Calculated properties

rVV10 predicts that monoclinic C4O2S4 (P21/c, no. 14) (at a pressure of 0.5 GPa) has a hole effective mass (harmonic mean over directions) of 2.728 m_e.

OFR2 gives monoclinic Pd5Pt2Fe2 (C2/m, no. 12) (alternating spin-up and spin-down (110) planes) a magnetic moment of 0.00 Bohr magnetons per atom.

rVV10+SOC gives trigonal Pt3TiS3Se5 (P3m1, no. 156) a near-Fermi-level density of states (DOS, window half-width ≈ 0.4 eV) of 0.316 states/eV per atom.

r2SCAN gives CsRbSn2O3 (R-3m) a volume per atom of 25.1 Å³/atom.

PBEsol predicts that monoclinic C6H11I3N2O (P21/c, no. 14) has a minimum first-shell coordination distance d_min of C of 1.090 Å and a maximum distance from C to its first-shell neighbors of 1.490 Å.

GAM gives hexagonal TiSe2 (P63mc, no. 186) (at a pressure of 4 GPa) (remark: doubtful: it includes the strain energy of another functional's geometry) an enthalpy difference with respect to the R-3m structure of -18.85 meV atom⁻¹.

PBEsol gives trigonal ScKSe2 (P3m1, no. 156) (remark: doubtful: the cell is unstable against strain in DFT) an elastic tensor component C11 of 66.28 GPa, an elastic tensor component C12 of 23.39 GPa, an elastic tensor component C13 of 21.32 GPa, an elastic tensor component C33 of 90.65 GPa and an elastic tensor component C44 of -22.86 GPa.

r2SCAN gives tetragonal Rh8Mo (I4/mmm, no. 139) a volume per atom of 13.9 Å³/atom.

rev-vdW-DF2 predicts that rhombohedral Sn2SBr2 (R-3m, no. 166) has a hole effective mass (harmonic mean over directions) of 0.361 m_e, a G_H of 11.85 GPa, a Young's modulus (Voigt–Reuss–Hill average) of 30.44 GPa, an elastic tensor component C11 of 49.35 GPa and an elastic tensor component C12 of 15.91 GPa.

PET-OMat-S (machine-learned potential) gives cubic RuHf15 (Pm-3m, no. 221) a B_0 of 95 GPa.

PBEsol+DMFT predicts that Ba2NbO4 (I4/mmm) has a largest persistent d-electron local moment in the paramagnet of 0.377 μ_B, a highest instantaneous on-site magnetic moment of the d electrons of 1.484 μ_B and a quasi-particle mass in units of the bare band mass of 1.399.

HSE06 predicts that SrCaAg2AsP (P-3m1) (+1.5% biaxial strain in the (0001) plane) has a length of lattice vector a of 4.513 Å, a unit-cell edge length c of 15.94 Å, a crystal density of 5.307 g/cm^3, a mean nearest-neighbor separation of 2.821 Å, a minimum first-shell coordination distance d_min of Sr of 3.311 Å and a maximum distance from Sr to its first-shell neighbors of 3.398 Å.

r2SCAN+SOC predicts that Ca2PtAu (Amm2) (+2.4% uniaxial strain along [100]) has a near-Fermi-level density of states (DOS, window half-width ≈ 0.2 eV) of 0.353 states/eV per atom, a Fermi-surface average of v_F of 6.655 10⁵ m/s and a σ_uniaxial (tensile > 0) of 1.279 GPa.

AM05 predicts that monoclinic Al4NP2Sb (Pm, no. 6) (Pm ordered phase, 46% dissimilar pairs) has a near-Fermi-level density of states (DOS, window half-width ≈ 0.4 eV) of 0.159 states/eV per atom.

r2SCAN gives orthorhombic Ti3TaC2Si2 (Pmm2, no. 25) (at a pressure of 6 GPa) a volume per atom of 13.4 Å³/atom.

PET-MAD-S 1.6+D3(BJ) (machine-learned potential) gives Ag2In4BiSbS4 (C222) a lowest zone-center optical phonon frequency (negative if imaginary) of 20.39 cm^-1.

r2SCAN+rVV10 predicts that monoclinic C10H4Br2N4S4 (P21/c, no. 14) has a hole effective mass (harmonic mean over directions) of 1.125 m_e.

r2SCAN gives Ba2InP2 (Cmc21) (+1.5% biaxial strain in the (001) plane) a maximum distance from P to its first-shell neighbors of 2.685 Å and a strain perpendicular to the (001) plane of -1.378 %.

TPSS gives rhombohedral Rh3Li2NaSe6 (R-3, no. 148) (remark: doubtful: it includes the strain energy of another functional's geometry) a ΔE_f of -0.71 eV per atom.

PET-OMat-S (machine-learned potential) predicts that tetragonal AuPt4Hf5 (P4/mmm, no. 123) (at the lattice parameters of Ti5Pt4Au) has an elastic tensor component C44 of 129.1 GPa, an isotropic Poisson ratio (VRH) of 0.373, a longitudinal sound velocity v_l (polycrystalline) of 4.614 km s⁻¹, a speed of sound (shear waves, polycrystal) of 2.079 km s⁻¹ and a Debye temperature from elastic wave velocities of 278.2 K.

SCAN+rVV10 predicts that hexagonal Al6Ba5 (P-6m2, no. 187) has a volume per atom of 32.0 Å³/atom.

r2SCAN+D3(BJ) predicts that rhombohedral YbOCl (R-3m, no. 166) (uniaxial [11-20] strain of -1%) has an average electron effective mass of 1.23 m_e.

r2SCAN gives hexagonal K4Na2AsBi (P-6m2, no. 187) a Debye temperature from elastic wave velocities of 191.1 K.

HSE06 predicts that tetragonal Ni2RuMgC (P4/mmm, no. 123) has an elastic tensor component C33 of 542.6 GPa, an elastic tensor component C44 of 105.1 GPa, an isotropic Poisson ratio (VRH) of 0.276, a longitudinal sound velocity v_l (polycrystalline) of 6.920 km s⁻¹, a speed of sound (shear waves, polycrystal) of 3.847 km s⁻¹ and a Debye temperature from elastic wave velocities of 566.2 K.